Simulation summary

compound; space group; functional; remark; energy of mixing from BaHAt and BaHCl in the P4/nmm structure [meV/atom]
tetragonal Ba2H2AtCl; P4mm, #99; PET-MAD-S 1.6 (machine-learned potential); doubtful: the cell and its end members may not have kept one structure; 30.37